First-principles data

| Crystal | Space group | Theory | Result |
|---|---|---|---|
| HfTiVN3 | No. 12 | PET-OMat-S (machine-learned potential) | formation energy -1.5 eV per atom |
| Ta3Hf5Si8 | No. 25 | DFT (PBE) | density of states within about 0.4 eV of the Fermi level 0.494 states/eV per atom |